| formula | symmetry | system | method | remark | result |
|---|---|---|---|---|---|
| C$_2$F$_3$N | P2$_1$/c, No. 14 | at 1.5 GPa | r2SCAN+D3(BJ)-ATM | doubtful | hole conductivity effective mass (directional harmonic mean) 5.600 mₑ |
| CdZn4S2Se3 | Imm2 | - | Stillinger-Weber (force field) | - | volume per atom 22.6 Å^3/atom |
| Fe$_2$AlSe$_2$ | I4/mmm, No. 139 | - | revTPSS | - | density of states N(E) averaged over approximately E$_F$ ± 0.2 eV 0.355 states/eV per atom; spin polarization near the Fermi level 30.91 %; maximum local spin moment 2.681 μB |
| Hf2Al | I4/mmm | - | OFR2 | - | density of states N(E) averaged over approximately E$_F$ ± 0.2 eV 0.399 states/eV per atom; average electron speed at the Fermi level 5.620 10⁵ m/s |